First-principles data

1. tetragonal Lu2SnO (P4/nmm), uniaxial strain ∥ [110]: +4.5%, transverse dimensions constant: DFT-r2SCAN mean distance to the nearest neighbour 2.478 Å, shortest distance from O to its first shell of neighbours 2.233 Å, longest distance from O to its first shell of neighbours 2.326 Å
2. CrPt6Sn (P4/mmm), on the lattice of CrRh6Sn: rVV10 net magnetic moment 0.4 μB per atom
3. monoclinic Cs6H2ClF3 (Cm): DFT-HSE06 mean distance from the Cs site to its 6 nearest neighbours 3.177 Å
4. Cd3SnZnSe5 (R3m): DFT-r2SCAN lattice constant a 4.009 Å, lattice constant c 49.40 Å, density 6.636 g/cm³, mean distance to the nearest neighbour 2.815 Å
5. SrAu2Ga2 (Fddd): optB88-vdW density of states within about 0.2 eV of the Fermi level 0.486 states/eV per atom
6. tetragonal LiO2F (P42/ncm): rev-vdW-DF2 density 1.799 g/cm³, mean distance to the nearest neighbour 1.632 Å, lattice constant a 4.922 Å, mean distance from the F site to its 2 nearest neighbours 1.535 Å
7. tetragonal AlB4N5 (I-4m2), ε_biax = -0.5% in the (100) plane: DFT-PBEsol mean electron effective mass 0.50 electron masses
8. orthorhombic CaMn2C2 (Fddd), nonmagnetic calculation: DFT (LDA) computed band gap 0.0 eV
9. tetragonal ScB4N5 (I-4): DFT-PBEsol (remark: without LO-TO splitting) highest zone-center phonon frequency 1018 cm⁻¹
10. tetragonal NaTl2TaSe4 (I-42m): DFT-PBEsol shear modulus (Hill average) 7.20 GPa, Young's modulus (Hill average) 19.69 GPa, elastic constant C11 50.37 GPa, elastic constant C12 14.71 GPa, elastic constant C13 13.25 GPa
11. SrPdSb (P63/mmc): DFT-PBEsol density of states within about 0.2 eV of the Fermi level 0.903 states/eV per atom
12. TaC (P63/mmc): rev-vdW-DF2 computed band gap 0.0 eV
13. orthorhombic trilead tetraoxide (Pbam): DFT-r2SCAN onset of strong absorption (10 per μm) 2.728 eV, reflectance at 589 nm 22.98 %, refractive index at 589 nm 2.835, extinction coefficient at 589 nm 0.122, refractive index at 193 nm 2.028, extinction coefficient at 193 nm 1.694 [observed: Pb3O4 (minium): refractive index = 2.42 (at 589 nm, single value)]
14. triclinic C10H5ClSe3 (P-1): HSE06+D3 mean electron effective mass 2.96 electron masses
15. Al4Ni3Ag (P-4m2): DFT-r2SCAN volume 13 Å³ per atom
16. Sc4RuPd2Zn (R-3m): DFT-HSE06 density of states within about 0.2 eV of the Fermi level 0.443 states/eV per atom, shear modulus (Hill average) 50.83 GPa, Young's modulus (Hill average) 132.3 GPa, elastic constant C11 179.7 GPa, elastic constant C12 83.81 GPa, elastic constant C13 75.73 GPa
17. BaGe4O9 (P321), +1.6% biaxial strain in the (11-20) plane: vdW-DF-cx computed smallest direct gap 3.253 eV
18. monoclinic YAlCl6 (C2), ε_biax = +1% in the (001) plane: rev-vdW-DF2 energy relative to the unstrained cell 0.572 meV/atom, mean in-plane stress, positive in tension 0.586 GPa
19. tetragonal americium(III) oxychloride (P4/nmm), under uniaxial strain of +0.75% in the [110] direction: DFT-HSE06 largest spin moment on one atom 5.429 μB
20. Pd8Te (I4/mmm), +2.25% uniaxial strain along [110], other dimensions held: DFT-PBEsol computed band gap 0.0 eV
21. tetragonal PtCo3Ag3Cu (P-4m2): OFR2 (remark: doubtful: it includes the strain energy of another functional's geometry) formation energy 0.3 eV per atom
22. orthorhombic Pt5Al3 (Cmmm): EAM (force field) (remark: doubtful: it relaxed to a cell whose proportions differ from the given one's by over 8%) bulk modulus 216 GPa
23. tetragonal Hf5S4 (I4/m): DFT-HSE06 formation energy -1.2 eV per atom
24. NiCu6 (Fmmm): r2SCAN+rVV10 density of states within about 0.2 eV of the Fermi level 0.407 states/eV per atom
25. tetragonal MnPd3Zn4 (P4/mmm), ε_biax = +2% in the (001) plane: DFT-PBEsol lattice constant a 3.114 Å, lattice constant c 11.33 Å, density 9.606 g/cm³, mean distance to the nearest neighbour 2.613 Å, shortest distance from Mn to its first shell of neighbours 2.598 Å, longest distance from Mn to its first shell of neighbours 3.114 Å
26. Hf2FePtSb2 (I-42d): DFT-PBEsol (remark: doubtful) mean electron effective mass 1.83 electron masses
27. trigonal Nb3Cr3C2N4 (P3m1): DFT-HSE06 (remark: doubtful: it includes the strain energy of another functional's geometry) formation energy -0.6 eV per atom
28. tetragonal Nb2Mo5 (I4/mmm), under uniaxial strain of +1.6% in the [110] direction: r2SCAN+SOC computed band gap 0.0 eV
29. orthorhombic Ti2Au3 (Cmcm): DFT-r2SCAN density of states within about 0.2 eV of the Fermi level 0.495 states/eV per atom, spin polarisation near the Fermi level 21.82 %, largest spin moment on one atom 0.833 μB
30. rhombohedral YCo2NiGa4 (R-3m), under uniaxial strain of -1% in the [0001] direction: MACE-MPA-0 (machine-learned potential) volume 15 Å³ per atom
31. C6H8O4 (P1), at 1 GPa: PBEsol+D3(BJ) computed band gap 3.0 eV
32. orthorhombic plumbous oxide (Pnma): sX-LDA computed band gap 2.3 eV [observed: PbO (phase not stated): band gap = 2.0 eV]